Within HSE06, a (112̄0) slab of rhombohedral Ba1 Ga2 Pt1 [R3̄m, rhombohedral] (8.6-Å-thick slab) is found to have a density of states within about 0.2 eV of the Fermi level of 0.680 states/eV per atom.